Calculated properties

1. MgRuTh2Tl in P2_1/m, no. 11: r²SCAN N(EF) including spin-orbit coupling 0.58 per eV per atom
2. Ca2NiPd3Ge4 in P-4m2: r²SCAN computed band gap 0.00 eV
3. F6PbV in P-1, no. 2: r2SCAN+U shifted to the HSE06 gap E_onset (direct absorption, α = 1/μm) 3.14 eV, computed blueshift of the absorption onset from the bandgap 0.17 eV, E_onset (direct absorption, α = 10/μm) 5.07 eV, α_dir(589 nm) 0.00 per μm, ideal solar cell efficiency for a 0.5 μm thick absorber with direct absorption only 1.9 %
4. GePd4 in Cmmm, no. 65: r²SCAN volume 15.8 Å^3/atom
5. CuK4P2S8 in P-1, no. 2: r2SCAN+rVV10 energy separation to the next valence band of the same spin 0.59 eV
6. Al2Ga3La2 in Cmcm, no. 63: r²SCAN CIE L* 81, a* (CIELAB colour) -1, CIELAB yellow-blue coordinate b* 1, chroma (C*ab) 1
7. O11P2Te3 in P2_1/c, no. 14: r²SCAN hole effective mass along b 3.5 m₀, effective mass of holes at 23° to the ab-plane normal 11 m₀, effective mass of holes at an angle of 12° to [10−1] 25 m₀
8. AlCr4Si in P4/mmm, no. 123: r²SCAN ρλ product along the least favorable axis 37.5 ×10⁻¹⁶ Ω m², degree of transport spin polarisation 40 %
9. HfIn4Rh5 in P4/mmm, no. 123: r²SCAN average partial charge on hafnium by Bader partitioning 1.71 e, average partial charge on rhodium by Bader partitioning -0.86 e, average partial charge on indium by Bader partitioning 0.64 e
10. Ca3Cu2Mg2Sb4 in P-3m1, no. 164: r2SCAN+rVV10 B/G 1.47, compressional wave velocity 4.62 km s⁻¹, vt 2.76 km s⁻¹, average elastic wave velocity vm 3.05 km s⁻¹, TD 310 K, minimum lattice thermal conductivity κ_min 0.66 W/(m K)
11. C20H22F4I2N4O2 in P-1, no. 2: r2SCAN+rVV10 VB1–VB2 splitting 0.06 eV
12. Ag6CaMg in Pmm2, no. 25: r²SCAN CIE L* 93, a* (CIELAB colour) -1, CIELAB yellow-blue coordinate b* 7, chroma (C*ab) 7
13. CeRbSSe in R3m, no. 160: r2SCAN+rVV10 hole effective density of states (Nv) at 300 K 2.6e+21 cm⁻³, energy separation to the next valence band of the same spin 1.83 eV, depth of the opposite-spin valence-band top below the VBM 1.73 eV
14. praseodymium monoarsenide in P4/mmm, no. 123: r2SCAN+rVV10 real part of the dielectric constant at a wavelength of 633 nm 8.0, imaginary permittivity ε″ at 633 nm 13
15. Mn6O12V in R-3, no. 148: r2SCAN+U ρλ product along the least favorable axis 63.2 ×10⁻¹⁶ Ω m², degree of transport spin polarisation 100 %
16. Ru4Ta3Zn in P4/mmm, no. 123: r²SCAN (remark: metallic, and in good metals electrons carry most of the heat) B/G 2.34, compressional wave velocity 5.41 km s⁻¹, vt 2.82 km s⁻¹, average elastic wave velocity vm 3.16 km s⁻¹, TD 381 K, minimum lattice thermal conductivity κ_min 1.0 W/(m K)